First-principles data

crystal & symmetry & system & theory & result \\
\hline
K2TaNbO6 & Amm2 & +1.5% biaxial strain in the (001) plane, other dimensions held & PBEsol & mean nearest-neighbour (NN) spacing 2.141 Å; shortest Nb–neighbor distance in the first coordination shell 1.917 Å; longest center-to-vertex distance in the Nb coordination polyhedron 2.094 Å \\
CsHgSb & P63/mmc & - & SevenNet-l3i5+D3(BJ) (machine-learned potential) & Hill shear modulus 11.11 GPa; E_VRH 28.66 GPa; elastic constant C11 53.96 GPa; elastic constant C12 24.67 GPa; elastic constant C13 13.42 GPa; elastic constant C33 21.59 GPa \\